Computed values

Crystal & System & Functional & Remark & Result \\
\hline
clean NiSi(010) surface (indexed in Pnma with b as the shortest axis) & intact adsorbed SiCl4, coverage = 0.89/nm2 & r2SCAN on r2SCAN+rVV10 geometries & the thin slab distorts; the surface is metastable, as it has a lower form; at best metastable, as a reacted form is lower & work function of the adsorbate-covered surface 4.98 eV \\
bare RuAl(110) & surface Ru atom (bonded to 6 Al and 4 Ru, and to 2 Cl of the adsorbate; 0.2 Å above the adsorbate-free surface's top heavy atom) beside reacted MoCl5 (split into Cl4Mo (on Al and Ru) and Cl (on Al and Ru)), coverage 1.00 per nm² & PBEsol ΔSCF on r2SCAN+rVV10 geometries & its lab check passed, but had no case like this; other products may be lower & Ru 3d5/2 BE shift from the substrate signal 0.13 eV \\
perovskite SrTiO3 with 1 Ti replaced by Hf in a supercell of 4 formula units & (111)-oriented P1 film, misfit strain u_m = 0%, pseudocubic lattice vectors ordered a ≤ b ≤ c & r2SCAN+rVV10 & not checked against measurements; for one orientation of the dopants & unit-cell dimension a 3.935 Å; cell length b 3.935 Å; c 3.971 Å; unit-cell volume per formula unit (V/Z) 61.48 Å^3; ⟨B–X–B⟩ angle (B = octahedral cation, X = bridging anion) 167.9 deg; largest deviation of α, β or γ from 90° 0.3 deg \\
monoclinic (P21/c) HfO2 with Sc on 12.5% of the cation sites and compensating vacancies on 3.12% of the O sites & clamped to the polar phase's (001) plane at +2% biaxial strain, in its own lowest orientation, one quasi-random Hf28Sc4O62 cell & r2SCAN+rVV10 & - & effective coordination of Sc atoms 6.1; mean bond distance of Sc to its bonded neighbours 2.118 Å; effective coordination of Hf atoms 6.5; mean bond distance of Hf to its bonded neighbours 2.119 Å; effective coordination of O atoms 3.4; mean bond distance of O to its bonded neighbours 2.120 Å \\